An O atom (neighbours Ga at 1.86 Å (which has 4 O), Ga at 1.98 Å (6 O), In at 2.19 Å (6 O); 2.5 Å from the defect) at interstitial H (charge -1; as H on metal; nearest metals In at 1.8 Å, Zn at 2.5 Å, Ga at 2.9 Å, In at 3.1 Å and Ga at 3.1 Å) in amorphous InGaZnO4 quenched at 3 K/ps was studied in r²SCAN ΔSCF (remark: not checked against measurements; a learned potential made the glass; usually not the lowest form at this charge; includes a lasting rearrangement of the glass; without the cell's charged background, about 0.2 eV higher per unit of positive charge), where its O 1s core-level binding energy shift relative to the O average in the defect-free film equals -0.45 eV. Within B3LYP-D4/C-PCM, the aqueous cleavage of the Si-O bond of Si(OH)F2-OH by HF2⁻ with NH4⁺ (extra explicit H2O: 3, etchant: 1 mol/L, preassociated, mechanism: associative) (remark: this method missed its lab check) is found to have a free-energy increase ΔG at 25 °C between the two states identified by ωB97M-V as setting the barrier of 33.3 kJ/mol. The Si-F pair (Si on Ru's site and F off-centre on a vacant Ru site) in Ru (P63/mmc) (separated by 2.91 Å, their lattice sites by 2.71 Å, 1 host atom adjacent to both, 3 Ru around F, 96-site supercell) was studied in DFT-r2SCAN, where its minimum F-Ru distance equals 2.15 Å and its F off-site displacement equals 0.70 Å. Within HSE06 ΔSCF on r²SCAN+rVV10 geometries, a C atom (in C3H9Sn; bonded to 3 H and Sn; one of 3 alike) of the adsorbed product of the step O-H* + SnMe4 → O-SnMe3* + CH4 on hydroxyl-terminated wurtzite ZnO(0001) with bridging OH at a surface density of 5.6 nm⁻² (at a coverage of 0.92/nm²) (remark: not checked against measurements; the slab has an unscreened polarization field; the product may have lower forms) is found to have a core-level C 1s binding-energy shift (relative to C bonded to 3 H and Sn in gaseous SnMe4) of -1.19 eV. the SiF* + H* → HF* + Si* step on the Co/Si-terminated (110) facet of CoSi2 was studied in rev-vdW-DF2 (remark: not checked against measurements), where its ΔEr (each adsorbed species calculated separately) equals 1.81 eV. Within PBEsol ΔSCF on r²SCAN+rVV10 geometries, a Xe atom (no bond to the surface) of reacted XeF2 (split into Xe (with no bond to the surface), F (on Ge and Si) and F (on Si)) on (100)-oriented Si0.5Ge0.5 in the 2×1 dimer reconstruction with one chemisorbed Cl at every dimer atom (at a coverage of 0.82/nm²) (remark: its lab check passed, but had no case like this; one random arrangement of the alloy; other products may be lower) is found to have a binding energy Eb of the xenon 3d5/2 level with respect to the vacuum level of the surface without adsorbates (calibrated to one measured line) of 675.33 eV. Within DFT-HSE06, Tc on Zr's site in monoclinic ZrO2 (P21/c) (charge +2, spin 1/2, about C1 symmetry, nucleus: O with 1 Tc at 1.86 Å and 2 Zr at 2.26 to 2.29 Å, 1.86 Å from the atom with the most spin) is found to have an isotropic ¹⁷O HFCC of -3.71 MHz, an anisotropic part b of the ¹⁷O hyperfine interaction (A∥ = a_iso + 2b) of -13.5 MHz, a CQ(¹⁷O) of -5.18 MHz, an EFG asymmetry parameter η of 0.37, a N↑ − N↓ in the atom's Voronoi cell of 0.059 electrons and a s-orbital spin population in the atom's PAW sphere of 0.001 electrons. Within r²SCAN+rVV10, a shorted capacitor of polar (Pca21) HfO2 (111) between Ru(0001) electrodes (6 cation planes thick, hcp Ru strained to fit the film, abrupt single-domain model, polarization counted from cubic fluorite, with 1/2 F added for each outermost cation at its top interface, polarized toward the top interface) (remark: not checked against measurements; includes any change in the interface's reconstruction) is found to have an energy change from the stoichiometric interface (relative to F2 at 0 K, uncorrected) of -3.93 eV per F added. Within r²SCAN with HSE06 band edges, interstitial N in α-NbO2 (I41/a) (in the growth that favours it most, with chemical potentials relative to the elements of -1.32 eV for N) (remark: a lower state may be missing; not converged with the cell's size; not checked against measurements) is found to have an E_form at the VBM (q = +1) of 1.93 eV and an E_form at the VBM (q = -1) of 4.00 eV. A Ga atom (bonded to 4 O; 2.62 Å from the defect) at interstitial H (charge +1; as a hydroxyl; nearest metals Ga at 2.4 Å, Zn at 2.4 Å, Zn at 2.5 Å, Ga at 2.6 Å and Zn at 2.7 Å) in amorphous gallium zinc oxide with an atomic Ga:Zn ratio of 1:5 was studied in DFT-r2SCAN (remark: not checked against measurements; a learned potential made the glass; without the cell's charged background, about 0.2 eV higher per unit of positive charge; with the core hole its sign may differ), where its Ga 1s BE shift (initial state only) vs. mean Ga BE of the defect-free film equals -0.07 eV and its defect-induced initial-state shift in the Ga 1s binding energy of the same atom equals 0.03 eV. Within RPBE on rescaled r²SCAN geometries, a free-standing 1.17 nm diameter [2-1-10] nanowire of VSi2 (P6222) (39 atoms/cell, cell formula V13Si26) (remark: not checked against measurements; partly reconstructed from the ideal cut) is found to have an E − E_bulk per atom at 0 K of 0.537 eV per atom and an excess energy per unit nominal surface area at 0 K of 1.97 J m-2. the W2N (fcc metal with ordered N in half of its octahedral holes)(001) / hcp Ru(0001) junction (lower crystal first, 5:15 ratio of surface cells, max. strain 1.8%, 4° between close-packed directions of adjacent crystals) was studied in PBEsol + Landauer transport (remark: the same calculation in r2SCAN missed its lab check on sharp joins of pure metals; an idealized interface; may not be converged), where its area-normalized resistance equals 1.69 fΩ m², its average reflection probability for electrons incident from the lower W2N equals 48.7 %, its average electron reflection coefficient, incident from the top Ru equals 77.9 % and its Landauer conductance per unit area equals 0.3744 ×10¹⁵ S/m². Within ωB97M-V//r²SCAN+rVV10, the reaction Hf(hfac)4* → Hf vacancy + Hf(hfac)4(g) at a top Hf atom (originally bonded to 6 F; already out on the surface, 6.3 Å from its lattice site) on fluorinated m-HfO2(-111), F areal density 18.3 × 10¹⁴ cm⁻² (with surface reconstruction, 1.31 nm² surface cell) (remark: not checked against measurements; crowded by its periodic images; the surface has many rebuilt forms, and lower ones may exist; the surface is metastable, as it has a lower form) is found to have a desorption energy of the volatile etch product of 2.77 eV. Co on Sn's site in rutile SnO2 (P42/mnm) (in its lowest form at each charge) was studied in DFT-HSE06 (remark: the spin is unsure; the supercell may bias an open shell's anisotropy; not checked against measurements), where its ε(+1/0) − E_VBM at ΔV/V = -1.5% (hydrostatic) equals 0.132 eV, its ε(+1/0) − E_VBM at ΔV/V = +1.5% (hydrostatic) equals 0.144 eV, its (+1/0) charge transition level above the VBM at -2% biaxial strain in the (001) plane equals 0.149 eV, its (+1/0) charge transition level above the VBM at +2% biaxial strain in the (001) plane equals 0.188 eV, its Fermi level above EV at which the stable charge state changes between +1 and 0, at -1% strain under uniaxial stress along [100] equals 0.138 eV and its Fermi level above EV at which the stable charge state changes between +1 and 0, at +1% strain under uniaxial stress along [100] equals 0.141 eV. Within B3LYP-D4/C-PCM, the first intermediate in the aqueous cleavage of the Si-H bond of Si(SiH3)2(OH)-H (a cluster model of silicon) by water (helped by H3PO4) (3 further explicit waters, etchant at 1 mol/L, associative path; at this point: adduct) is found to have a Si–H_LG distance (LG: leaving group) of 1.539 Å. Within DFT-PBEsol, randomly placed Si atoms on Al sites in NiAl (Pm-3m) (24% of Al sites, equivalent to 11.8 per 100 total lattice sites) is found to have a calculated density of 6.20 g/cm³ and a ΔV/V0 vs. the defect-free crystal with equal site count (uncertainty ≥ 0.5 percentage points) of -1.5 %. Within DFT-HSE06, a pair made of a substitutional sulfur dopant and a substitutional sulfur dopant in diamond (C) (charge +1, spin 1/2, about C2h symmetry, nucleus: S with 3 C at 1.67 to 1.73 Å and 1 S at 1.70 Å, part of the defect and with the most spin, mean of 2 alike) is found to have a CQ(³³S) of 11.3 MHz, an EFG asymmetry parameter η of 0.51, a N↑ − N↓ in the atom's Voronoi cell of 0.210 electrons, a s-orbital spin population in the atom's PAW sphere of -0.001 electrons, a net p-electron spin within the atom's projector augmented-wave sphere of 0.036 electrons and a d-orbital spin population in the atom's PAW sphere of 0.127 electrons. Within DFT-r2SCAN, Cl segregated at the Σ5 (310)[001] symmetric tilt grain boundary in bcc W (most energetically favourable interstice, solute density of one atom per 0.79 nm²) (remark: this method missed its lab check) is found to have a segregation energy ΔE_seg from a bulk W substitutional site (negative if bound) of -1.92 eV. rock-salt-structured MgO with Mg-site Zn substitution (4 in 16 f.u.) (one quasi-random cell, stress-free, space group Fmm2, pseudocubic axes a ≤ b ≤ c) was studied in PBEsol on r²SCAN+rVV10 geometries (remark: not checked against measurements), where its average BEC of Mg along a equals 2.00 e, its ⟨Z*bb⟩ of Mg equals 2.02 e, its mean Mg Born charge Z* parallel to the c axis equals 2.02 e, its average BEC of Zn along a equals 2.27 e, its ⟨Z*bb⟩ of Zn equals 2.17 e and its mean Zn Born charge Z* parallel to the c axis equals 2.17 e. solid Ni(C14H14) (C14H14 has SMILES C(=CCc1cc[cH-]c1)Cc1cc[cH-]c1) (molecular crystal, space group P21/c, 8 formula units per primitive cell) was studied in PBE0-D4//rev-vdW-DF2 (remark: the same calculation in rev-vdW-DF2 missed its lab check on differences between like compounds), where its vibrationless sublimation energy Δ_subE at 0 K equals 90.1 kJ/mol, its ΔH_sub(298 K) estimated as ΔE_static − 2RT equals 85.1 kJ/mol and its van der Waals (D4) contribution to the static-lattice sublimation energy equals 98.2 kJ/mol. Mo(N(CH3)2)4 adsorbed on Mo(321) at a precoverage of 5.4 Si per nm² (in-plane cell area 1.67 nm²) was studied in rev-vdW-DF2 (remark: this method missed its lab check on clean surfaces; an adsorbed state may be short-lived; the clean surface was searched harder than the layer; it binds differently on the clean surface), where its coverage-induced change in adsorption energy from the clean surface (positive if weaker) equals 3.04 eV. A pair made of a carbon-for-oxygen substitution and a magnesium-for-hafnium substitution in ferroelectric orthorhombic HfO2 (charge +1, spin 1/2, on the O site with 3 Hf at a mean 2.10 Å, about C1 symmetry, nucleus: Mg with 6 O at 1.96 to 2.34 Å and 1 C at 2.22 Å, part of the defect, 2.22 Å from the atom with the most spin) was studied in PBEsol on HSE06 geometries (remark: the electron may be partly the host's own; the isotropic part lacks core polarization), where its isotropic hyperfine constant a(²⁵Mg) equals -0.44 MHz and its anisotropic ²⁵Mg hyperfine coupling constant b (A∥ = a + 2b) equals -0.62 MHz. Within PBE0-D3(BJ) on r²SCAN+rVV10 geometries, the reaction Si-Si + NH3 → Si-NH2 + H-Si of one molecule with one Si-Si bond in SiOₓ (amorphous, x = 1.75, cell formula Si40O70) (one 2.37 Å bond screened for low saddle-point energy, nearest neighbours 3 O plus 1 Si for the attacked Si and 3 O plus 1 Si for the leaving Si, whose remaining bonds lie 107°, 110° and 112° from this one) (remark: the glass is a bond-switching model) is found to have a calculated band gap Eg at Γ of the pristine host (no molecule present) of 6.54 eV, a calculated zone-centre energy gap of the cell before the neighbouring molecule reacts of 6.58 eV, a calculated HOMO–LUMO gap of the transition-state cell at Γ of 4.73 eV and a calculated product-state energy gap of the cell at the Gamma point of 6.69 eV. Within DFT-HSE06, a niobium-for-gallium substitution in GaP (total magnetic moment 1 μB for q = +1 and 2 μB for q = 0) is found to have a mass-weighted displacement ΔQ between charge states +1 and 0 of 1.14 amu^½ Å and a peak atomic displacement for the +1/0 charge-state pair of 0.04 Å.